First-principles data

Crystal	Method	Hirshfeld atomic charge on tantalum in reactant 1 [e]	r(H-N) for the reacting bond of reactant 2 [Å]	Mayer bond order of the reacting H-N bond in the second reactant
formation of Ta((CH3)3CNH)(N(CH3)2)3(NH2) from Ta((CH3)3CN)(N(CH3)2)3 and NH3 in the gas phase	ωB97X-D3(BJ)	0.67	1.01	1.00